An In atom (bonded to 6 O; 3.56 Å from the defect) at interstitial H (charge -1; as H on metal; nearest metals In at 1.8 Å, Zn at 1.9 Å, Zn at 2.1 Å, Zn at 2.3 Å and In at 3.2 Å) in amorphous InGaZnO₄ generated with a cooling rate of 3 K/ps was studied in r2SCAN (remark: such values missed their lab check, which had only other elements; a learned potential made the glass; usually not the lowest form at this charge; includes a lasting rearrangement of the glass; the sign means little, as η is near 1), where its quadrupole coupling constant C_Q of ¹¹⁵In equals 142 MHz and its asymmetry η_Q of the quadrupole coupling tensor equals 0.95.